When Sc₂InAlGa₂N₆ (Pm) is calculated with SOGGA, the ΔH_mix relative to Sc₂InGa₃N₆ (Pm) and Sc₂InAl₃N₆ (Pm) is 7.877 meV/atom.